MoReS4 (Cm, no. 8) / DFT (LDA) / formation enthalpy -0.84 eV per atom
HfMoN2 (Pnnm, no. 58), [010] axis strained uniaxially by -0.5% / PET-OMAD-S (machine-learned potential) / E_strained − E_unstrained 0.452 meV per atom / uniaxial stress (+ tensile, − compressive) -2.687 GPa